First-principles data

Formula & Space group & Theory & ΔE vs. P2/c order [meV per atom] \\
\hline
WZnO4 & C2 & HSE & 154.3 \\